{"compound": "amorphous mixed oxide of indium, gallium and zinc in the atomic proportions 2:1:1", "system": "O atom (bonded to 3 In and 1 Ga; 3.65 Å from the defect) at an O vacancy holding two H (charge 0; as two H on metals; the missing O was bonded to 3 In and 1 Zn; nearest metals In at 2.0 Å, In at 2.2 Å, In at 2.3 Å, Zn at 3.1 Å and Ga at 3.6 Å)", "method": "r2SCAN", "remark": "such values missed their lab check; a learned potential made the glass", "electric quadrupole coupling constant C_Q of the O-17 nucleus [MHz]": -1.15, "EFG asymmetry parameter η": 0.47}
{"compound": "monoclinic HfO₂", "space_group": "No. 14", "system": "baddeleyite structure, axes a < b < c, β = 100°, in tension along [010], other stresses relaxed", "method": "r2SCAN", "shortest interatomic distance d(Hf–O) at the highest stress for pairs that were neighbours before straining [Å]": 2.07, "maximum Hf–O bond length at peak stress (bonds as defined in the unstrained crystal) [Å]": 2.48, "min. O-O distance at max. stress (neighbors defined at zero strain) [Å]": 2.5, "longest O–O bond length at peak stress (bonds as defined in the unstrained crystal) [Å]": 2.68}
{"compound": "clean Ir(111) surface", "system": "surface Ir atom (bonded to 9 Ir, and to C of the adsorbate; 0.1 Å above the adsorbate-free surface's top heavy atom) beside reacted ZnEt2 (split into C2H5Zn (on Ir) and C2H5 (on Ir)), coverage 0.98 per nm²", "method": "PBEsol ΔSCF on r2SCAN+rVV10 geometries", "remark": "its lab check passed, but had no case like this; other products may be lower", "Ir 4f7/2 binding energy (referenced to the Fermi level, calibrated to one measured line) [eV]": 60.49, "Ir 4f7/2 binding energy shift relative to the substrate peak [eV]": -0.32}
{"compound": "hexagonal ReB₂", "method": "RPBE + Boltzmann transport", "remark": "the same calculation in r2SCAN missed its lab check", "ρa(673 K), phonon-limited [μΩ-cm]": 35.2, "ρc(673 K), phonon-limited [μΩ-cm]": 9.17, "direction-averaged phonon-limited resistivity at 673 K [μΩ-cm]": 18.1}
{"compound": "dissociative attachment reaction e⁻ + Al(OAc)₃(g) → Al(OAc)₂⁻(g, rearranged) + OAc(g)", "method": "B2GP-PLYP-D3(BJ)//ωB97X-D3(BJ)", "remark": "not checked against measurements", "0 K thermochemical threshold energy [eV]": 4.79}
{"compound": "non-crystalline silicon oxycarbide containing 9 atom % C but no H (simulation cell Si₄₂C₁₀O₆₄)", "system": "reaction Si-O + H2 → Si-H + H-O of one molecule with one Si-O bond, at one 1.61 Å bond picked as typical, with the attacked Si bonded to 4 O, and the leaving O to 2 Si at an angle of 121° to the bond", "method": "PBE0-D3(BJ) on r2SCAN+rVV10 geometries", "remark": "the glass is a bond-switching model", "calculated electronic gap of the cell at k = 0 before the gas molecule enters [eV]": 7.16, "calculated supercell band gap at Γ with the unreacted molecule nearby [eV]": 7.18}
{"compound": "3C-SiC", "system": "Rh incorporated on the Si sublattice, in its lowest form at each charge", "method": "HSE06", "remark": "the spin is unsure; not checked against measurements", "ε(0/-1) − E_VBM at ΔV/V = +1.5% (hydrostatic) [eV]": 2.173}
{"compound": "a shorted capacitor of polar (Pca21) Hf0.5Zr0.5O2 (001) between Mo(110) electrodes", "system": "8 cation planes thick, ordered alloy, bcc Mo strained to fit the film, abrupt single-domain model, polarization counted from cubic fluorite, with 1/2 O removed and 1/2 N added for each outermost cation at its top interface, polarized away from the top interface", "method": "r2SCAN+rVV10", "remark": "not checked against measurements", "electric field across the film thickness (negative when opposing the polarisation) [MV/cm]": -0.4}
{"compound": "cubic Y2O3", "space_group": "Ia-3", "system": "vacancy of O next to a vacancy of O, charge -1, spin 1/2, about C2 symmetry, nucleus: Y with 6 O at 2.24 to 2.38 Å, 3.95 Å from the atom with the most spin, mean of 2 alike", "method": "r2SCAN on HSE06 geometries", "atomic spin population (Voronoi partitioning) [electrons]": 0.052}
{"compound": "wurtzite ZnO", "space_group": "No. 186", "system": "C diffusing interstitially, path: the lowest for long-range travel within one plane, charge +2", "method": "PBEsol", "remark": "a rival form or path lies close; not checked against measurements", "lowest eigenvalue of the saddle-point elastic dipole tensor relative to the orientation-averaged ground state (positive for lattice expansion) [eV]": -7.5, "middle eigenvalue of ΔP = P_saddle − ⟨P_ground state⟩, with ⟨ ⟩ the average over orientations (positive for lattice expansion) [eV]": -1.5, "largest principal value of the saddle-point elastic dipole tensor relative to the orientationally averaged ground-state dipole tensor (positive for lattice expansion) [eV]": 0.6}
{"compound": "orthorhombic Pca2_1 Hf₀.₅Zr₀.₅O₂ doped with Si on 6.25% of the cation sites, with uncompensated vacancies on 3.12% of the O sites", "system": "stress-free, one quasi-random Hf15Zr15Si2O62 cell", "method": "r2SCAN", "remark": "not checked against measurements; the polar phase is strongly distorted; uncertain, as one strain is very soft", "K_VRH [GPa]": 173, "Hill-averaged shear modulus [GPa]": 70}
{"compound": "unsupported c-ZrO₂(111) film (P-43m, 5 cation layers)", "system": "with 1 HF taken up on each face per 45 Å² cell", "method": "r2SCAN on r2SCAN+rVV10 geometries", "remark": "not checked against measurements; the film left that phase as it relaxed, and what it became depends on the search; sensitive to the arrangement of H", "vacuum-level difference ΔE_vac between the two sides (absolute value) [eV]": 0.01}
{"compound": "polar orthorhombic (Pca21) Hf0.5Zr0.5O2", "system": "(011) film at -2% biaxial strain, one quasi-random Hf16Zr16O64 cell, single domain, axis 1 the long one and 3 along the polarization as counted from fluorite", "method": "r2SCAN", "remark": "not checked against measurements", "piezoelectric coefficient e33 [C/m²]": -1.37, "piezoelectric coefficient e31 [C/m²]": -1.11, "piezoelectric coefficient e32 [C/m²]": -1.42, "piezoelectric coefficient e15 [C/m²]": -0.07, "piezoelectric coefficient e24 [C/m²]": 0.85}
{"compound": "wurtzite ZnO containing 33.3 at.% magnesium relative to total cations", "system": "(0001) film at -1% biaxial strain, one quasi-random Zn32Mg16O48 cell, single domain", "method": "LDA", "remark": "not checked against measurements", "piezoelectric coefficient e33 [C/m²]": 1.30, "piezoelectric coefficient e31 [C/m²]": -0.72, "piezoelectric coefficient e15 [C/m²]": -0.55, "effective piezoelectric stress coefficient e31,f of a clamped film [C/m²]": -1.38}
{"compound": "wurtzite Al₀.₆₇Sc₀.₃₃N with Mg on 2.08% of the cation sites and O on 2.08% of the anion sites", "system": "stress-free, one quasi-random Al31Sc16MgN47O cell, single domain", "method": "PBEsol", "remark": "not checked against measurements", "piezoelectric coefficient e33 [C/m²]": 2.83, "piezoelectric coefficient e31 [C/m²]": -0.80, "piezoelectric coefficient e15 [C/m²]": -0.24, "effective piezoelectric stress coefficient e31,f of a clamped film [C/m²]": -2.95}
{"compound": "e + SnF₄(CO) → CO + SnF₄+ + 2e (dissociative ionization, gas phase)", "method": "ωB97M-V//ωB97X-D3(BJ)", "remark": "not checked against measurements", "0 K thermochemical threshold energy [eV]": 14.27}
{"compound": "Ga-site W near the a-Al₂O₃/a-InGa₃Zn₂O₈ interface", "system": "0.6 Å into the amorphous InGa3Zn2O8 from interface 1", "method": "HSE06", "remark": "one site in one model; one charge is only metastable; the glass itself may hold the carrier; includes a wider rearrangement of the stack; this method missed its lab check", "defect level (+3/+2) above EV of a-InGa₃Zn₂O₈ [eV]": 3.51, "defect level (+3/+1) above EV of a-InGa₃Zn₂O₈ [eV]": 3.35, "defect level (+2/+1) above EV of a-InGa₃Zn₂O₈ [eV]": 3.19}
{"compound": "gaseous MoO2MeCl", "system": "name: chloro(methyl)dioxomolybdenum", "method": "ωB97M-V//ωB97X-D3(BJ)", "cation energy change on optimisation from the neutral molecule's geometry (cation isomerises) [eV]": -2.28, "energy change on structural relaxation of the anion after vertical electron attachment [eV]": -0.60}
{"compound": "polar Pca2₁ phase of HfO₂ with 6.25 cat.% Al and compensating vacancies on 1.56% of O sites", "system": "(001) film at +2% biaxial strain, one quasi-random Hf30Al2O63 cell, uniform polarization reversal with oxygen crossing the cation planes, through Pbcm", "method": "r2SCAN+rVV10", "remark": "not checked against measurements", "barrier height for polarization switching [meV per formula unit]": 180.2, "reaction energy of polarization switching, E_final − E_initial, without dopant rearrangement [meV per formula unit]": 12.3, "spontaneous polarization Ps (half the switched charge along c) [μC cm⁻²]": 75.8}
{"compound": "orthorhombic HfZrO₄", "space_group": "No. 65", "system": "Mg incorporated on the Hf sublattice", "method": "HSE06", "highest stable charge state [e]": 2, "minimum stable charge state [e]": -2}
{"compound": "OH-terminated amorphous SiO₂ (4.1 OH nm⁻²)", "system": "band of the O-H stretch of OH bonded to Si (2 modes per cell) at the reacting site before the step O-H* + SiPh(OMe)3 → O-SiPh(OMe)2* + MeOH, 1.5 nm² cell", "method": "r2SCAN+rVV10", "remark": "not checked against measurements; one small patch, and a learned potential made the glass", "IR intensity per cell with the field normal to the surface [km/mol]": 65}
{"compound": "one W atom on free-standing monolayer h-BN with a divacancy", "method": "r2SCAN+rVV10", "remark": "this method missed its lab check", "binding energy at the most stable site, relative to the free atom (positive = bound) [eV]": 9.11, "energy at the top of the pass-through barrier, relative to the atom far from the sheet [eV]": -8.09, "energy change on moving one W atom from the bulk to its most stable site [eV]": -0.75, "energy of the penetration transition state referenced to bulk W [eV]": 0.27, "relative energy of the deepest site (zero: adatom on pristine sheet) [eV]": -8.77, "energy relative to an adatom on the pristine sheet at the transition state for passing through [eV]": -7.75}
{"compound": "an isolated pair of neutral Na and P atoms", "system": "lowest electronic state found, spin-unrestricted", "method": "scalar-relativistic MP2", "remark": "unlike r2SCAN's", "net number of unpaired spins at a separation of 0.15 Å": 0.00, "net number of unpaired spins at a separation of 1.6 Å": 0.00}
{"compound": "a-InGaZnO₄ (low density, 5.24 g/cc)", "system": "O atom (bonded to 3 In; 3.94 Å from the defect) at an O vacancy (charge +2; the missing O was bonded to 1 In and 2 Zn; nearest metals Zn at 2.2 Å, In at 2.4 Å, Zn at 3.0 Å, Ga at 3.1 Å and Ga at 3.2 Å)", "method": "HSE06 on r2SCAN geometries", "remark": "such values missed their lab check; a learned potential made the glass", "electric quadrupole coupling constant C_Q of the O-17 nucleus [MHz]": 5.28}